DFT results

the gas-phase dissociation GaClBr → GaCl + Br by PBE0-D3(BJ)//ωB97X-D3(BJ) (remark: not checked against measurements) => energy required to break the bond at T = 0 K 1.61 eV
Si(111), with one H on each top Si atom, etch step I2(g) → I (on its neighbour I) + I (on the site's own Ge), with the surface's Ge-I parted, which frees I2 (the first reaction of I2 near the Ge-Si back bond of (*Si)GeI3), 1.15 nm² cell by HSE06-D3(BJ)//r2SCAN+rVV10 (remark: not checked against measurements) => initial-state adsorption energy E_ads (negative values indicate binding) -0.75 eV, reaction energy referenced to the separated reactants -0.72 eV
addition channel of the gas-phase MoO₂Cl₂ + SiH₄ reaction leading to MoH(O)(SiH₃O)Cl₂ by ωB97M-V//ωB97X-D3(BJ) (remark: not checked against measurements) => H(TS) − H(separated reactants) at 298 K on the singlet (S = 0) surface 87.3 kJ/mol
scission of surface-bound C₂H₅ into surface-bound CH₃ and CH₂ on the Co/Si termination of CoSi(100) by RPBE//rev-vdW-DF2 => intrinsic activation energy of the surface step, from the adsorbed reactant 1.38 eV